Computed values

Compound & Symmetry & System & Functional & Remark & Result \\
\hline
Ru₂MnSb & Fm-3m & iron replacing manganese, 1-in-8 replacement & revTPSS & - & density of states N(E) averaged over approximately EF ± 0.4 eV 0.528 states/eV per atom; spin polarization near the Fermi level 83.66 %; cell spin magnetic moment 33.06 Bohr magnetons; maximum atom-resolved spin moment 3.544 Bohr magnetons \\
In₃Pd₄Mg₂ & P-3m1 & gold replacing palladium (14-fold site), 1-in-16 replacement & SCAN+rVV10 & - & density of states N(E) averaged over approximately EF ± 0.4 eV 0.325 states/eV per atom \\
AuRhNb₆ & Pm-3 & - & HSE & - & density of states N(E) averaged over approximately EF ± 0.4 eV 0.747 states/eV per atom \\
InB₅P₃As₃ & Cm & neutral indium-on-arsenic antisite (next to 2 B), calculated in a cell of 36 atoms & v2-sregTM & - & density of states N(E) averaged over approximately EF ± 0.4 eV 0.039 states/eV per atom \\
W₁₇LaC₁₈ & R3m & - & AM05 & - & density of states N(E) averaged over approximately EF ± 0.4 eV 0.292 states/eV per atom \\
Zr₅Te₆ & P-3m1 & tungsten replacing zirconium (site 2 of 4), 1-in-15 replacement & WC & - & density of states N(E) averaged over approximately EF ± 0.4 eV 0.657 states/eV per atom \\
CoAuSn6 & R-3 & - & HSE & - & density of states N(E) averaged over approximately EF ± 0.4 eV 0.361 states/eV per atom \\
Ag₄YMg₆ & P-6m2 & - & SCAN & - & density of states N(E) averaged over approximately EF ± 0.4 eV 0.407 states/eV per atom \\
InSb & P4/nmm & - & HSE & - & density of states N(E) averaged over approximately EF ± 0.4 eV 0.279 states/eV per atom \\
SrPdP & P-6m2 & - & r²SCAN & doubtful & density of states N(E) averaged over approximately EF ± 0.4 eV 0.414 states/eV per atom \\
V2NiCu & P4/mmm & neutral Cu-on-Ni antisite, 36-atom cell & GGA-PBEsol & - & density of states N(E) averaged over approximately EF ± 0.4 eV 1.021 states/eV per atom \\
Zn₆Ni & Cmcm & aluminum replacing zinc (next to 2 Ni and 7 Zn), 1-in-24 replacement & r²SCAN & - & density of states N(E) averaged over approximately EF ± 0.4 eV 0.249 states/eV per atom \\
NbZrHf₂S₈ & P3m1 & - & HSE12s & - & density of states N(E) averaged over approximately EF ± 0.4 eV 0.176 states/eV per atom \\
Ga₃Au₄ScSr₂ & P-4m2 & - & HSE & - & density of states N(E) averaged over approximately EF ± 0.4 eV 0.457 states/eV per atom \\
Mg4Rh2AuCu & R-3m & neutral Rh-on-Cu antisite, 32-atom cell & r²SCAN & - & density of states N(E) averaged over approximately EF ± 0.4 eV 0.311 states/eV per atom \\
Ir₂Nb₃Ti₃ & R32 & neutral niobium-on-iridium antisite, calculated in a cell of 32 atoms & r²SCAN & - & density of states N(E) averaged over approximately EF ± 0.4 eV 0.886 states/eV per atom \\
LaGe₅ & Immm & - & HSE & - & density of states N(E) averaged over approximately EF ± 0.4 eV 0.346 states/eV per atom \\
LaNi4B & P6/mmm & - & r2SCAN+SOC & - & density of states N(E) averaged over approximately EF ± 0.4 eV 0.552 states/eV per atom \\
V₂W₂S₅Te₃ & P3m1 & antimony replacing tungsten (next to 6 Te), 1-in-6 replacement & mBEEF & - & density of states N(E) averaged over approximately EF ± 0.4 eV 0.370 states/eV per atom; spin polarization near the Fermi level 10.50 %; cell spin magnetic moment 6.079 Bohr magnetons; maximum atom-resolved spin moment 1.295 Bohr magnetons \\
Au₃Ni₂Ti₃ & P-62m & mercury replacing gold, 1-in-9 replacement & r²SCAN & - & density of states N(E) averaged over approximately EF ± 0.4 eV 0.815 states/eV per atom \\
Ag2CoSn3Se8 & R-3m & neutral Sn vacancy, 28-atom cell & r²SCAN & - & density of states N(E) averaged over approximately EF ± 0.4 eV 0.381 states/eV per atom; spin polarization near the Fermi level -14.20 %; cell spin magnetic moment 1.659 Bohr magnetons; maximum atom-resolved spin moment 0.152 Bohr magnetons \\
Al₆PtSr & P4/mmm & silver replacing platinum, 1-in-4 replacement & r²SCAN & - & density of states N(E) averaged over approximately EF ± 0.4 eV 0.265 states/eV per atom \\
RhIrBaSi₂ & I-4m2 & neutral iridium-on-silicon antisite, calculated in a cell of 25 atoms & r²SCAN & - & density of states N(E) averaged over approximately EF ± 0.4 eV 0.405 states/eV per atom \\
CoTiGe & P31m & - & r²SCAN & doubtful: the run may have ended in a false, metastable or unconverged electronic or spin state & density of states N(E) averaged over approximately EF ± 0.4 eV 0.642 states/eV per atom; spin polarization near the Fermi level -1.28 %; maximum atom-resolved spin moment 0.787 Bohr magnetons \\
WNi6Ga & P4/mmm & - & GGA-PBEsol & - & density of states N(E) averaged over approximately EF ± 0.4 eV 0.728 states/eV per atom \\
Ta₄LaO₁₂ & Im-3m & neutral hydrogen interstitial, calculated in a cell of 34 atoms & r2SCAN+D3(BJ)-ATM & - & density of states N(E) averaged over approximately EF ± 0.4 eV 0.366 states/eV per atom \\
SnNi₂ & P6₃/mmc & - & r2SCAN+rVV10 & - & density of states N(E) averaged over approximately EF ± 0.4 eV 0.580 states/eV per atom \\
RhZnMgO₄ & Imma & - & r²SCAN & - & density of states N(E) averaged over approximately EF ± 0.4 eV 0.340 states/eV per atom; spin polarization near the Fermi level -67.89 %; maximum atom-resolved spin moment 0.555 Bohr magnetons \\
BiSc₄Te₃ & I4/mmm & indium replacing bismuth, 1-in-4 replacement & HISS & - & density of states N(E) averaged over approximately EF ± 0.4 eV 0.460 states/eV per atom \\
Ga₅Co₄Rh & P4/mmm & neutral gallium vacancy (site 3 of 3), calculated in a cell of 40 atoms & r2SCAN+rVV10 & doubtful & density of states N(E) averaged over approximately EF ± 0.4 eV 0.436 states/eV per atom; spin polarization near the Fermi level 14.63 %; cell spin magnetic moment 2.583 Bohr magnetons; maximum atom-resolved spin moment 0.757 Bohr magnetons \\
MoSi2-type AlCr₂ & - & - & r2SCAN+rVV10 & - & density of states N(E) averaged over approximately EF ± 0.4 eV 0.717 states/eV per atom \\
Ti4Ga2AlGe5 & C2 & - & r2SCAN+SOC & - & density of states N(E) averaged over approximately EF ± 0.4 eV 0.426 states/eV per atom \\